Computed values

SevenNet-0 (machine-learned potential) predicts that Mg6Cd2CN (space group P4/mmm) has a bulk elastic modulus of 67 GPa.